Ta$_4$CrCo$_7$ [No. 5], intermediate pair by GGA-PBEsol → minimum distance between the two chromium atoms 4.111 Å
NbW$_2$Mo(110) surface [No. 216], 11.2 Å slab by HSE (remark: doubtful) → electronic density of states near the Fermi level (within about 0.2 eV) 0.504 states/eV per atom
TaW$_3$S$_5$Se$_3$ [No. 8], neutral V$_{\mathrm{S}}$ defect (site 5 of 5), 24-atom simulation cell by r2SCAN+D3(BJ) → electronic density of states near the Fermi level (within about 0.4 eV) 0.310 states/eV per atom
Hf6InN [R-3] by GGA-PBEsol → calculated energy gap 0.00 eV
BaIr2Sn2 [Cmme], Ga substituting for Sn (4-fold site), 1 in 12 by r²SCAN → electronic density of states near the Fermi level (within about 0.4 eV) 0.536 states/eV per atom
InAl$_2$P$_3$ [No. 9] by TASK (remark: doubtful) → CBM effective mass 0.34 m_e
ordered Hf$_2$In$_{0.25}$Ga$_{0.25}$Al$_{0.5}$N [No. 44] by r²SCAN → ρ$_{calc}$ 11.34 g/cc, mean NN distance 2.408 Å, cell parameter a 3.194 Å, b-axis lattice constant 28.56 Å, lattice parameter c 5.528 Å, average distance from Ga to its 12 nearest neighbors 3.080 Å
MgSc$_6$Cu$_5$(010) surface [No. 65], 13.8 Å slab by HSE → electronic density of states near the Fermi level (within about 0.2 eV) 0.573 states/eV per atom
MnIr2Al4, (0001) film, about 13 Å thick (on the ordered crystal's own axes), with In for the outermost Al by HSE03 (remark: doubtful) → vacuum work function 3.85 eV
Ba2Al [P-62m], (10-10) surface, 15.2 Å film by DFT-LDA → electronic density of states near the Fermi level (within about 0.2 eV) 1.141 states/eV per atom
TeS$_2$ [No. 5] by HSE06+D3 → V/N 29.5 Å3/atom
TiIr3 [P63/mmc], V substituting for Ti, 1 in 6 by r²SCAN → cell parameter a 5.471 Å, lattice parameter c 4.392 Å, avg. dopant–NN distance (12 neighbors) 2.707 Å, relative change in volume per atom -0.674 %